DFT results

When the Li–Ca complex (Li_i–Ca_Ga) in hexagonal gallium nitride (charge +1, spin 1/2, about Cs symmetry, nucleus: Ca with 5 N at 2.17 to 2.88 Å and 1 Li at 2.47 Å, part of the defect, 2.17 Å from the atom with the most spin) is calculated with DD-PBE0 on HSE06 geometries (remark: the isotropic part lacks core polarization), the isotropic ⁴³Ca hyperfine coupling a is -14.4 MHz and the anisotropic ⁴³Ca hyperfine constant b (A∥ = a + 2b) is -8.76 MHz.
We ran PBEsol on HSE06 geometries on the Ca–Ca complex (Ca_Al–Ca_Al) in 2H-aluminum nitride (charge -1, spin 1/2, about Cs symmetry, nucleus: Ca with 4 N at 2.18 to 2.24 Å, part of the defect, 2.21 Å from the atom with the most spin) (remark: the isotropic part lacks core polarization) and found that its isotropic ⁴³Ca hyperfine coupling a is 4.89 MHz and its anisotropic ⁴³Ca hyperfine constant b (A∥ = a + 2b) is -7.02 MHz.